reaction Si2Cl6* → 2 SiCl3* on Co/Si-terminated CoSi(100) precovered with 1.9 (EtCp) per nm², surface cell area 1.56 nm² by harmonic transition-state theory on r²SCAN+rVV10//rev-vdW-DF2 (remark: the same calculation in rev-vdW-DF2 missed its lab check on clean surfaces' barriers; the barrier may be far too high, as the top wasn't joined to the reactant; no saddle, as the path falls straight to the products; the slab's lower magnetic state isn't used; may be too fast, as any rise to the separated fragments isn't counted) -> log10 of the forward rate constant in s⁻¹ (200 °C) 0.5, log10 of the forward rate constant in s⁻¹ (300 °C) 2.4, log10 of the forward rate constant in s⁻¹ (400 °C) 3.8, log10 of the reaction probability per collision from the gas (300 °C, if the layer doesn't block it) -2.9
InAlP2 (P-4m2), H on P's site by DD-RSH-CAM -> distance from the H atom to its nearest neighbour, Al (charge -2) 1.58 Å, displacement of the H atom from the lattice site (charge -2) 1.08 Å
an extra C atom in amorphous Ir45Ta55, mean over cells, at the highest saddle of the easiest endless path by DFT (r2SCAN) (remark: a learned potential made the glass) -> distance from C to the nearest host atom 2.01 Å, coordination number of C 4
ordered Hf$_{0.5}$Zr$_{0.5}$O$_{2}$ (Pc), pair made of Al replacing Zr and N replacing O (AlZr–NO), polar orthorhombic phase, Hf and Zr in alternate (001) planes, charge +1, spin 1/2, on the O site with 1 Hf and 2 Zr at a mean 2.11 Å, about C1 symmetry, nucleus: O with 1 Al at 1.92 Å and 2 Hf at 2.06 to 2.13 Å, 2.68 Å from the atom with the most spin by r²SCAN on HSE06 geometries (remark: in a test radical the isotropic part was over 25% off the all-electron value) -> isotropic ¹⁷O hyperfine coupling a -6.24 MHz, axial ¹⁷O hyperfine coupling b (A∥ = a + 2b) -3.54 MHz
hydroxylated α-Al2O3(1-102), with 4.1 terminal OH and 4.1 bridging OH per nm², surface Al atom (bonded to 5 O, and to F of the adsorbate; 1.6 Å below the adsorbate-free surface's top heavy atom) beside reacted HF (split into F (on Al) and H (on O)), coverage 0.82 per nm² by HSE06 ΔSCF on r²SCAN+rVV10 geometries (remark: its lab check passed, but had no case like this; other products may be lower) -> core-level Al 2p3/2 binding-energy shift (relative to the substrate's own line) 0.41 eV
GaP (110) surface, no adsorbates, etch step *GaF + HF(g) → *GaF-F + H (on 1 P) (HF splitting its H-F bond; once the site has reacted with 1 HF), 1.25 nm² surface cell by r²SCAN+rVV10 (remark: not checked against measurements; other bonds change too; the product isn't quite the equation's) -> reaction energy (from the separated reactants to the product) -1.01 eV
the gas-phase protolysis W(CH3O)Cl4 + CH3OH → W(CH3O)2Cl3 + HCl by ωB97X-D3(BJ) -> W-Cl distance (reacting bond in the first reactant) 2.31 Å, W-Cl Mayer bond order (reacting bond in the first reactant) 1.05, Hirshfeld charge on the W in the first reactant 0.58 e, H-O distance (reacting bond in the second reactant) 0.96 Å, H-O Mayer bond order (reacting bond in the second reactant) 0.98
tetragonal HfAl$_{3}$ (I4/mmm), free-standing 0.63 nm diameter [001] nanowire, Al3Ti-type (D022), 16 atoms per axial period, composition Al$_{12}$Hf$_{4}$ by PBEsol on rescaled r²SCAN geometries (remark: this method missed its lab check on elements' work functions; partly reconstructed from the ideal cut) -> work function 4.10 eV
zinc blende GaN with Zn on 4.17% of the cation sites and Ge on 4.17% of the cation sites, stress-free, one quasi-random Ga44Zn2Ge2N48 cell by r²SCAN+rVV10 -> effective coordination number of N 4.0, mean bond length of N 1.942 Å
self-trapped holes (a peroxide at charge +2) in amorphous InGaZnO4 (cooled at 270 K/ps), averaged over sites at the valence band maximum by HSE06 (relaxed in HSE06) (remark: a learned potential made the glass; not checked against measurements, and a related check on crystals missed) -> transition level above valence band (+2/0) 0.84 eV, transition level above valence band (+2/+1) 1.03 eV, transition level above valence band (+1/0) 0.71 eV
amorphous gallium zinc oxide with an atomic Ga:Zn ratio of 1:5, O atom (neighbours Zn at 1.88 Å (which has 3 O), Zn at 1.96 Å (4 O), Zn at 2.00 Å (4 O), Zn at 2.08 Å (4 O)), non-defective cell, melt-quench realization 4, spectrum broadened by 1 eV, photon energies calibrated using the experimental ZnO peak by r²SCAN with a full core hole (remark: such values missed their lab check; a learned potential made the glass) -> onset of the O K-edge absorption (where the cross-section reaches 0.25 Mb) 532.02 eV, centroid of the O K-edge absorption (over 528 to 548 eV) 538.67 eV, peak energy of the O K-edge absorption (1st of 4 peaks) 534.8 eV, peak energy of the O K-edge absorption (2nd of 4 peaks) 537.4 eV, peak energy of the O K-edge absorption (3rd of 4 peaks) 541.6 eV, peak energy of the O K-edge absorption (4th of 4 peaks) 545.4 eV
cubic purple plague (Fm$\bar{3}$m), free-standing 0.42 nm thick (110) film, 2-monolayer film, J ∥ [1$\bar{1}$0], 300 K by DFT (r2SCAN) (remark: not checked against measurements) -> ballistic conductance per width (Fermi level shifted by -0.2 eV) 3.75 G₀/nm, ballistic conductance per width (Fermi level shifted by -0.1 eV) 3.54 G₀/nm, ballistic conductance per width (Fermi level shifted by +0.1 eV) 3.22 G₀/nm, ballistic conductance per width (Fermi level shifted by +0.2 eV) 3.52 G₀/nm